{"formula": "reaction cyclo[C(CH2CH3)CH2CH2CHCH]* → EtCpH* + H* on Al-terminated Ni2Al3(10-11)", "case": "EtCpH: 1-ethylcyclopentadiene", "xc": "optB88-vdW//rev-vdW-DF2", "remark": "not checked against measurements", "reaction energy with each species adsorbed separately [eV]": 0.02}